First-principles data

We ran r2SCAN on Mn3Ir (space group No. 63) and found that its formation energy per atom is -0.35 eV/atom. We ran HSE06 on Hf2(AsO4)2(SO4) (space group No. 9) and found that its calculated minimum direct band gap is 6.87 eV, its calculated band-gap energy (incl. SOC) is 6.86 eV and its calculated direct gap Eg,dir with spin-orbit coupling included is 6.86 eV. We ran r2SCAN+rVV10 on Ba2Sr2Bi2Se (space group No. 139) and found that its B0 is 31 GPa. We ran r2SCAN+rVV10 on CaPu2Cl8 (space group No. 12) and found that its formation energy per atom is -2.55 eV/atom. We ran r2SCAN on Sc5Co4Pt (space group No. 123) and found that its dNN(Sc–Co) is 2.70 Å and its dNN(Sc–Pt) is 2.81 Å. When ZnGeSe2 (space group P3m1) is calculated with r2SCAN+rVV10, the dNN(Zn–Se) is 2.44 Å and the dNN(Ge–Se) is 2.63 Å. When FeAlIrO6 (space group No. 163) is calculated with r2SCAN+U, the log-log slope of magnetic moment versus volume is 0.30 and the bulk modulus B is 190 GPa. We ran r2SCAN on SrRhZn (space group No. 129) and found that its density of states at the Fermi level is 0.37 per eV per atom.